Q: What does r²SCAN+rVV10 with HSE06 band edges give for the point defect Mgᵢ in alpha-Mg₃Sb₂ (under the most favorable growth conditions for the defect) (remark: further charges may be stable)?
A: The formation energy (charge +2, Fermi level at VBM) is 0.21 eV, the formation energy (charge +1, Fermi level at VBM) is 0.82 eV and the formation energy (charge 0, Fermi level at VBM) is 1.43 eV.

Q: What does DFT-r2SCAN give for a (010)-oriented surface of PtAgF₅ in C2/c (2 F termination above Ag)?
A: The azimuthally averaged tensile surface stress is 0.1 N/m.

Q: What does DFT-r2SCAN give for a (210)-oriented surface of FeB-type PtY (Pt termination above Y)?
A: The E_surf is 1.1 J/m2.

Q: What does DFT-r2SCAN give for a (100)-oriented surface of pyrite IrO₂ (O termination above Ir)?
A: The workfunction is 5.5 eV.

Task: estimate the PBE0 result for C on Al's site next to Hf on Al's site in alpha-Al2O3 in R-3c.
Answer: E_bind (C_Al• + Hf_Al• → (C_Al–Hf_Al)••, energy cost of separating the pair) 0.71 eV

Q: What does DFT-r2SCAN give for the V_O-F_O complex in quartz-type GeO₂ (remark: F_O–v_O(+3) may not be converged)?
A: The metastable (2+/3+) thermodynamic transition level above the valence band edge is 1.85 eV.

Q: What does DFT-HSE06 give for a (101̄0)-oriented surface of Rb₃Sb₂Br₉ in P3̄m1 (2 Br termination above RbSbBr, 2 Br and RbSbBr, from the bulk band edges)?
A: The ionization energy is 5.7 eV.

Q: What does DFT-r2SCAN give for a (0001)-oriented surface of GaCo₃Ge₂ in P6/mmm (a half-occupied layer of Ge termination above Co₃Ga)?
A: The on-site magnetic moment μ of the outermost Co atoms is 1.13 μ_B.

Q: What does DFT-r2SCAN give for a (111)-oriented surface of Heusler GaMnIr₂ (Ga termination above Ir and, on the other side, Ir termination above Mn)?
A: The average surface formation energy is 2.48 J/m2 and the azimuthally averaged mean surface stress (tensile > 0) is 2.4 N/m.

Q: What does r²SCAN+rVV10 with HSE06 band edges give for the point defect V_S in WSeS in P3̄m1?
A: The (-/0) thermodynamic transition level above the valence band edge is 1.17 eV and the (-/0) thermodynamic transition level below the conduction band edge is 0.22 eV.

Q: What does DFT-r2SCAN give for Al/Ga site exchange in ordered Ga₀.₇₅Al₀.₂₅N in Cm (charge: 0)?
A: The defect formation energy E_form of a closely spaced antisite pair is -0.04 eV.

Q: What does DFT-r2SCAN give for a self-trapped electron in CdZn3O4 in Pmn21 (remark: no self-trapped carrier was found)?
A: The self-trapping energy is 0.00 eV.